In₂BSb₃ in No. 119 was studied in DFT (PBEsol), where its formation enthalpy equals 0.29 eV atom⁻¹.
Within DFT (PBEsol), BaAgAu₂Ga in No. 119 is found to have a formation enthalpy of -0.44 eV atom⁻¹.